Computed values

formula, symmetry, system, theory, result, experiment
ReIr, "P-6m2, hexagonal", -, DFT-r2SCAN, crystallographic density D_x 21.92 g/cm^3; cohesive energy 7.54 eV atom⁻¹; D(E_F) 0.636 per eV per atom, -
Ta5S2, I4/mmm, -, rev-vdW-DF2, crystallographic density D_x 13.60 g/cm^3; signed distance to the hull of all other phases (positive above) 27 meV per atom; D(E_F) 0.43 per eV per atom, -
hcp Hf, "P6_3/mmc, hexagonal", NM calculation, DFT-r2SCAN, crystallographic density D_x 13.26 g/cm^3; cohesive energy 6.36 eV atom⁻¹; D(E_F) 0.621 per eV per atom, "Hf (hexagonal, P63/mmc): density = 13.31 g/cm³ (298 K); Hf (α, A3, P63/mmc): cohesive energy = 148 kcal/mol (heat of sublimation at 298 K)"
K2CdSiS4, C2, -, r2SCAN+rVV10, crystallographic density D_x 2.82 g/cm^3; signed distance to the hull of all other phases (positive above) 29 meV per atom; cohesive energy 3.68 eV atom⁻¹, -
NaSrBr3, "Cmcm, orthorhombic", -, DFT-r2SCAN, crystallographic density D_x 3.89 g/cm^3; signed distance to the hull of all other phases (positive above) 6 meV per atom; cohesive energy 3.54 eV atom⁻¹, -
HoTa3O9, P21/m, -, DFT-r2SCAN, crystallographic density D_x 8.86 g/cm^3; signed distance to the hull of all other phases (positive above) 1 meV per atom, -
CdI2-type PdTe2, -, -, DFT-r2SCAN, crystallographic density D_x 7.99 g/cm^3; signed distance to the hull of all other phases (positive above) -54 meV per atom; cohesive energy 3.21 eV atom⁻¹; D(E_F) 0.47 per eV per atom, "density = 8.3 g/cm³ (Cd(OH)2 (C6) type, single crystal, X-ray density)"
Hg2ZnSe3, Cc, -, r2SCAN+rVV10, crystallographic density D_x 7.33 g/cm^3; signed distance to the hull of all other phases (positive above) 23 meV per atom; cohesive energy 2.30 eV atom⁻¹; D(E_F) 0.00 per eV per atom, -
AgHg2InSe4, "Cm, monoclinic", -, DFT-r2SCAN, crystallographic density D_x 6.78 g/cm^3; signed distance to the hull of all other phases (positive above) 21 meV per atom; cohesive energy 2.42 eV atom⁻¹; D(E_F) 0.01 per eV per atom, -
Zr2RhCu, "Fm-3m, cubic", -, DFT-r2SCAN, crystallographic density D_x 8.26 g/cm^3; signed distance to the hull of all other phases (positive above) 84 meV per atom; cohesive energy 5.63 eV atom⁻¹; D(E_F) 0.87 per eV per atom, -
Li2Pd2Al, "R-3m, rhombohedral", -, r2SCAN+rVV10, crystallographic density D_x 6.15 g/cm^3; signed distance to the hull of all other phases (positive above) 48 meV per atom; cohesive energy 3.76 eV atom⁻¹; D(E_F) 0.33 per eV per atom, -
Sr2MnGaO5, Ima2, -, DFT-r2SCAN, crystallographic density D_x 5.27 g/cm^3; signed distance to the hull of all other phases (positive above) 1 meV per atom; cohesive energy 5.27 eV atom⁻¹, -
ScWO4, P2/c, -, r2SCAN+U, crystallographic density D_x 7.08 g/cm^3; signed distance to the hull of all other phases (positive above) 35 meV per atom, -
La4Zn3O9, P21/c, -, DFT-r2SCAN, crystallographic density D_x 5.88 g/cm^3; signed distance to the hull of all other phases (positive above) 59 meV per atom; cohesive energy 5.71 eV atom⁻¹, -
Hf2Ge, "I4/mcm, tetragonal", -, DFT-r2SCAN, crystallographic density D_x 12.39 g/cm^3; signed distance to the hull of all other phases (positive above) -55 meV per atom; cohesive energy 6.25 eV atom⁻¹; D(E_F) 0.37 per eV per atom, -
Sr2LaPt, "Pnma, orthorhombic", -, DFT-r2SCAN, crystallographic density D_x 5.74 g/cm^3; signed distance to the hull of all other phases (positive above) 87 meV per atom; cohesive energy 3.86 eV atom⁻¹; D(E_F) 0.82 per eV per atom, -